First-principles data

[TASK on r2SCAN geometries] Mg-doped InAlP₂ (P-4m2, 3.12% of Al sites substituted, 3.4×10²⁰ cm⁻³), ordered alloy, periodic array of neutral dopants, at the undoped r2SCAN lattice, no spin-orbit coupling (remark: not checked against measurements; the band edge that is followed isn't the host's outermost in this method): calculated band gap of the undoped host = 2.574 eV
[DFT-r2SCAN] hexagonal InN (P63mc) in which S substitutes for 1.39% of the N (dopant concentration 4.5×10²⁰ cm⁻³), periodic array of neutral dopants, at the undoped r2SCAN lattice, no spin-orbit coupling (remark: not checked against measurements): calculated band gap of the undoped host = 0.068 eV
[HSE06 on r2SCAN geometries] InGaZnO4 (R3m) with B on 11.1% of the Zn sites (1.4×10²¹ cm⁻³), crystal with Ga and Zn in separate layers, periodic array of neutral dopants, at the undoped r2SCAN lattice, site symmetry m, no spin-orbit coupling (remark: not checked against measurements): calculated band gap of the undoped host = 2.995 eV
[LAK on r2SCAN+rVV10 geometries] tantalum-doped 2H-MoTe₂ (P63/mmc) at a doping level of 2.6×10²⁰ atoms/cm³ (2% Mo-site substitution), bulk layered crystal, periodic array of neutral dopants, at the undoped r2SCAN+rVV10 lattice, no spin-orbit coupling (remark: not checked against measurements): calculated band gap of the undoped host = 0.942 eV
[LAK on r2SCAN geometries] InAlP2 (P-4m2) with Sn on 3.12% of the Al sites (3.4×10²⁰ cm⁻³), ordered alloy, periodic array of neutral dopants, at the undoped r2SCAN lattice, no spin-orbit coupling (remark: not checked against measurements): calculated band gap of the undoped host = 2.322 eV
[TASK on r2SCAN geometries] In-doped MgZnO₂ (Pmc2₁), 6.25% In_Mg, 1.3×10²¹ cm⁻³, ordered alloy, periodic array of neutral dopants, at the undoped r2SCAN lattice, no spin-orbit coupling (remark: not checked against measurements): calculated band gap of the undoped host = 3.779 eV
[HSE06 on r2SCAN geometries] Ca-doped GaN (P63mc, 6.25% of Ga sites substituted, 2.7×10²¹ cm⁻³), periodic array of neutral dopants, at the undoped r2SCAN lattice, no spin-orbit coupling (remark: not checked against measurements): calculated band gap of the undoped host = 3.199 eV
[LAK on r2SCAN geometries] Te-doped Si₃Ge (P-4m2, 1.04% of Si sites substituted, 3.8×10²⁰ cm⁻³), ordered alloy, periodic array of neutral dopants, site beside 2 Si and 2 Ge, at the undoped r2SCAN lattice, site symmetry mm2, no spin-orbit coupling (remark: not checked against measurements): calculated band gap of the undoped host = 0.928 eV
[HSE06 on r2SCAN+rVV10 geometries] germanium-doped 2H-MoS₂ (P63/mmc) at a doping level of 7.7×10²⁰ atoms/cm³ (2.08% S-site substitution), bulk layered crystal, periodic array of neutral dopants, at the undoped r2SCAN+rVV10 lattice, no spin-orbit coupling (remark: not checked against measurements): calculated band gap of the undoped host = 1.489 eV, calculated gap between the doped cell's filled and empty bands (at the sampled k-points) = 0.543 eV
[HSE06 on r2SCAN geometries] 4H-SiC (P63mc) with a substitutional Zn concentration of 1.3×10²¹/cm³ (2.78% of C lattice sites), periodic array of neutral dopants, site beside 4 Si (hexagonal), at the undoped r2SCAN lattice, site symmetry 3m, no spin-orbit coupling (remark: not checked against measurements): calculated band gap of the undoped host = 3.137 eV